Calculated properties

Crystal	Case	Theory	Remark	Barrier to hop into a neighbouring Ta vacancy [eV]
Ge on Ta's site in amorphous Ru37Ta37N26	mean over sites	PBEsol on r2SCAN geometries	not checked against measurements; a learned potential made the glass; only 1 site gave a value; sites were chosen for an easy hop of the host's atom	0.69